Calculated properties

Within PET-OMat-S (machine-learned potential), Ta7CrAu4 (I4mm) is found to have a ΔE$_{f}$ of -0.1 eV atom⁻¹.